{"compound": "free-standing (110) slab of polar orthorhombic (Pca21) HfO2 with 8 cation layers", "system": "polar axis along c, 3 HCl adsorbed on each surface per 36 Å² cell", "method": "r²SCAN+rVV10", "remark": "not checked against measurements; some molecules are loosely bound and turn easily; sensitive to the arrangement of H", "mean bond length of Cl bound to 1 cation (at the face with the higher vacuum level) [Å]": 2.52, "mean Bader charge of Cl bound to 1 cation (at the face with the higher vacuum level) [e]": -0.66, "average bond length of 2-fold coordinated Cl at the surface with the higher vacuum level [Å]": 2.58, "⟨q_Bader⟩ of Cl bound to 2 cations at the higher-E_vac surface [e]": -0.68, "average bond length of 3-fold coordinated O at the surface with the higher vacuum level [Å]": 2.07, "⟨q_Bader⟩ of O bound to 3 cations at the higher-E_vac surface [e]": -1.29}
{"compound": "hydroxylated (0001) surface of wurtzite ZnO, bearing 5.6 bridging OH per nm², after uptake of 0.9 HCl per nm²", "system": "1.08 nm² surface cell", "method": "r²SCAN+rVV10", "remark": "a rebuilt layer, which a real surface needn't reach; from a provisional projection; the polar slab has an unscreened field", "average ICOHP of the Cl-Zn bonds for added Cl coordinated to 3 Zn [eV]": -0.93, "avg. Cl-Zn bond order from ICOBI, added Cl on 3 Zn": 0.15}
{"compound": "the gas-phase ion-pair formation e⁻ + Ga(vinyl) → Ga⁺ + C2H3⁻ + e⁻", "method": "B2GP-PLYP-D3(BJ)//ωB97X-D3(BJ)", "remark": "not checked against measurements", "thermochemical threshold E_th(0 K) [eV]": 8.42}
{"compound": "tungsten in place of an molybdenum atom in amorphous MoN", "system": "sample mean, one value per site", "method": "r²SCAN", "remark": "not checked against measurements; a learned potential made the glass; sites were chosen for an easy hop of the host's atom", "impurity–vacancy binding energy with a neighboring V_Mo (positive values mean attraction) [eV]": 0.09, "migration energy for exchange with a neighbouring Mo vacancy [eV]": 1.44, "vacancy-hop activation energy relative to Mo self-diffusion (migration barrier difference minus binding energy) [eV]": 0.06}
{"compound": "the aqueous equilibrium [TaO(OH)3(H2O)2] + C2H5NO2 ⇌ [Ta(C2H4NO2)(OH)4] + 2 H2O", "system": "ligand, in any protonation state: acetohydroxamate", "method": "DLPNO-CCSD(T)/CBS//B3LYP-D4 plus ωB97M-V/SMD solvation with no outer waters", "remark": "not checked against measurements, and ωB97M-V/SMD's mean absolute error on binding constants is 8.1 log units", "common logarithm of the reaction equilibrium constant at 25 °C": 6.1}
{"compound": "zinc-blende gallium(III) arsenide", "system": "interstitial carbon, charge 0, spin 1, about Cs symmetry, nucleus: C with 1 As at 1.84 Å and 2 Ga at 1.97 Å, part of the defect and with the most spin", "method": "HSE", "¹³C hyperfine tensor eigenvalue with the smallest absolute value [MHz]": 7.24, "¹³C hyperfine principal value A_2 (intermediate in magnitude) [MHz]": 20.3, "largest-magnitude principal value of the ¹³C hyperfine tensor [MHz]": 101, "core-polarization contribution to the ¹³C isotropic hyperfine coupling constant [MHz]": -41.1}
{"compound": "In-Ga-Zn oxide (amorphous, 1:3:6 metal atomic ratio)", "system": "O atom (bonded to 3 Zn at 1.89 to 1.92 Å), no defects, quench #3", "method": "r²SCAN", "remark": "such values missed their lab check; a learned potential made the glass", "oxygen-17 quadrupolar coupling C_Q [MHz]": 2.93, "EFG tensor asymmetry": 0.61}
{"compound": "W native oxide, modeled as a-WO3 with 4.1 OH/nm²", "system": "reaction O-H* + MoO2Cl2 → O-MoO2Cl* + HCl at a full inhibitor layer of acetic acid (bound by AcOH + OH* → C2H3O2* + H2O; 3.4 per nm²), 1.46 nm² slab cell, gas phase at 10 Pa", "method": "transition-state theory on optB88-vdW//r²SCAN+rVV10", "remark": "not checked against measurements; an unconfirmed saddle; one patch of a glass that a learned potential made; with estimated vibrations", "Arrhenius activation energy for reaction from the adsorbed state (400 °C) [eV]": 1.49, "log10 of the surface reaction rate constant relative to the adsorbed state, k in s⁻¹, T = 400 °C": 2.1, "log10 of the reverse rate constant in s⁻¹ at 400 °C": 8.0, "log10 of the reactive sticking coefficient at 400 °C": -9.0}
{"compound": "F⁻ + As channel in DEA to gaseous AsF", "method": "B2GP-PLYP-D3(BJ)//ωB97X-D3(BJ)", "remark": "not checked against measurements", "thermochemical threshold E_th(0 K) [eV]": 0.82}
{"compound": "bixbyite indium(III) oxide", "system": "phosphorus replacing oxygen, 1E20 defects/cm3 of charge +1, P relaxes away from the ideal site, phonon scattering by carriers not included", "method": "PBEsol (partly with r²SCAN force constants) + T-matrix and Boltzmann transport", "remark": "the same calculation in r2SCAN missed its lab check on dopants that give free carriers; the defect's scattering is probably a little low", "phonon thermal conductivity degradation (T = 300 K) [%]": 26, "added lattice thermal resistivity Δ(1/κ_L) at 300 K [m K/kW]": 27}
{"compound": "step NiCl2* + Si* → NiCl* + SiCl* on the Ni-terminated δ-Ni2Si(100) surface (axis setting b < a < c)", "method": "rev-vdW-DF2", "remark": "this method missed its lab check; the surface itself rearranges; the saddle is only one stage's, and another may be higher; DFT didn't follow the whole path", "activation barrier from reactants adsorbed at infinite separation [eV]": 0.25}
{"compound": "antipolar orthorhombic (Pbca) HfO2 with Si on 6.25% of the cation sites", "system": "clamped to the polar phase's (111) plane at 0% biaxial strain, in its own lowest orientation, one quasi-random Hf30Si2O64 cell", "method": "r²SCAN", "remark": "not checked against measurements", "calculated energy band gap (counting any defect levels) [eV]": 4.4}